Task: estimate the HSE06 hybrid DFT result for Mg2AgGaTe3Se (Cc).
Answer: energy relative to the Cm order with 67% unlike pairs 20.07 meV/atom

Q: What does DFT (PBEsol) give for Ag2HgSiSeTe3 (Cm) (Cm order with 50% unlike pairs)?
A: The energy relative to the Cm order with 67% unlike pairs is 71.09 meV/atom.

Q: What does HSE06 hybrid DFT give for Ag2 Cu1 Nb1 S3 Te1 (Cm) (Cm configuration, 50% heteroatomic pairs)?
A: The energy relative to the Cm order with 67% unlike pairs is 11.47 meV/atom.

Q: What does HSE06 hybrid DFT give for Cu2 Mg1 S1 Se3 Si1 (Cm) (Cm configuration, 50% heteroatomic pairs)?
A: The energy relative to the Cm order with 67% unlike pairs is 18.23 meV/atom.

Q: What does HSE06 hybrid DFT give for Ag2CdSiSTe3 (Cm) (Cm order with 50% unlike pairs)?
A: The energy relative to the Cm order with 67% unlike pairs is -3.241 meV/atom.

Q: What does HSE06 hybrid DFT give for Cd2Zn3SeSTe3 (Cm) (Cm order with 56% unlike pairs) (remark: doubtful: it includes the strain energy of another functional's geometry)?
A: The energy relative to the Cm order with 67% unlike pairs is 0.346 meV/atom.

Q: What does PET-MAD-S 1.6 (machine-learned potential) give for Cu2 Hg1 Se1 Si1 Te3 (Cm) (Cm configuration, 50% heteroatomic pairs)?
A: The energy relative to the Cm order with 67% unlike pairs is 75.30 meV/atom.

Q: What does BLYP give for Cd1 Cu2 Ge1 S3 Se1 (P1) (P1 configuration, 50% heteroatomic pairs) (remark: doubtful: it includes the strain energy of another functional's geometry)?
A: The energy relative to the Cm order with 67% unlike pairs is 17.04 meV/atom.

Q: What does PET-OMat-S (machine-learned potential) give for Fe3Co6Ni2Pd4 (Cm) (Cm order with 33% unlike pairs)?
A: The energy relative to the Cm order with 67% unlike pairs is 8.650 meV/atom.

Q: What does DFT (PBEsol) give for Cd1 Cu2 S3 Se1 Sn1 (P1)?
A: The energy relative to the Cm order with 67% unlike pairs is 2.870 meV/atom.

Task: estimate the rev-vdW-DF2 result for Cu1 Ga1 Hg2 S1 Se3 (Cc) (remark: doubtful: it includes the strain energy of another functional's geometry).
Answer: energy relative to the Cm order with 67% unlike pairs -2.834 meV/atom

Q: What does DFT (PBEsol) give for Cd2 Ga1 Li1 S1 Se3 (Cm) (Cm configuration, 50% heteroatomic pairs)?
A: The energy relative to the Cm order with 67% unlike pairs is 23.60 meV/atom.

Task: estimate the PET-OMat-S (machine-learned potential) result for ordered Cd0.25Zn0.5Hg0.25Se0.75Te0.25 (Cm) (Cm configuration, 50% heteroatomic pairs).
Answer: energy relative to the Cm order with 67% unlike pairs 6.750 meV/atom

Q: What does HSE06 hybrid DFT give for As3 Cd1 In2 P1 Sn1 (Cm) (Cm configuration, 50% heteroatomic pairs) (remark: doubtful: it includes the strain energy of another functional's geometry)?
A: The energy relative to the Cm order with 67% unlike pairs is 13.93 meV/atom.

Q: What does r2SCAN meta-GGA give for Cu2ZnSiSSe3 (P1)?
A: The energy relative to the Cm order with 67% unlike pairs is -5.849 meV/atom.

Task: estimate the HSE06 hybrid DFT result for ordered Mg0.25Hg0.25Zn0.5Te0.25Se0.75 (Cc).
Answer: energy relative to the Cm order with 67% unlike pairs -2.264 meV/atom

Q: What does PBEsol+D3 give for Cs3 P1 S2 Se1 (Cm) (Cm configuration, 33% heteroatomic pairs) (remark: doubtful: it includes the strain energy of another functional's geometry)?
A: The energy relative to the Cm order with 67% unlike pairs is -0.455 meV/atom.

Q: What does MS-B86bl give for Ag2 Cd1 S1 Sn1 Te3 (P1) (remark: doubtful: it includes the strain energy of another functional's geometry)?
A: The energy relative to the Cm order with 67% unlike pairs is -3.935 meV/atom.

Q: What does B1WC give for H3 Nb2 Se6 Ta1 (Cc) (remark: doubtful: it includes the strain energy of another functional's geometry)?
A: The energy relative to the Cm order with 67% unlike pairs is -0.061 meV/atom.